First-principles data

Q: What does BEEF-vdW give for the (100) surface of MnNi<sub>3</sub> intermetallic [#139] (3.5 Å thick) (remark: not the ground state; doubtful: it includes the strain energy of another functional's geometry)?
A: The surface energy per unit area is 2.0 J m-2.

Task: estimate the DFT-HSE06 result for the (110) surface of Ba<sub>2</sub>Zn intermetallic [#139] (5.7 Å thick) (remark: doubtful: it includes the strain energy of another functional's geometry).
Answer: surface energy per unit area 0.4 J m-2